DFT results

trigonal TiWN (space group No. 156), (11-20) surface, 4.5 Å thin film
functional: PET-MAD-S 1.6 (machine-learned potential)
surface formation energy: 2.98 J m-2

α-ZrSi (space group Pnma), (010) surface, 7.6 Å film
functional: DFT-r2SCAN
remark: doubtful: it includes the strain energy of another functional's geometry
surface formation energy: 1.85 J m-2

rock salt scandium monoselenide, (001) surface, 5.4 Å thin film
functional: DFT-PBE
remark: doubtful: it includes the strain energy of another functional's geometry
surface formation energy: 0.18 J m-2

hexagonal NaSnP (space group No. 186), (11-20) surface, 5.8 Å thin film
functional: PET-MAD-S 1.6 (machine-learned potential)
surface formation energy: 0.65 J m-2